DFT results

SiH2N(CH3)2(ads) → N(CH3)2(ads) + SiH2(ads) on C54-phase TiSi2(111) with Si termination by rev-vdW-DF2 -> breaking N-Si bond distance at the TS 2.94 Å, TS imaginary mode frequency with a frozen slab (absolute value) 139 cm-1, net Bader charge on the adsorbate in the activated complex -0.74 e, ΔE_ZPE‡ for the forward reaction -0.08 eV